DFT results

formula	system	functional	remark	²⁰⁹Bi hyperfine coupling, principal component smallest in absolute value [MHz]	bismuth-209 hyperfine principal value, middle by magnitude [MHz]	largest-magnitude principal value of the ²⁰⁹Bi hyperfine tensor [MHz]
silicon	Au_Si–Bi_Si, charge -1, spin 1/2, about C1 symmetry, nucleus: Bi with 3 Si at 2.62 Å and 1 Au at 2.78 Å, part of the defect, 3.81 Å from the atom with the most spin	HSE06	the isotropic part lacks core polarization	-160	-161	-165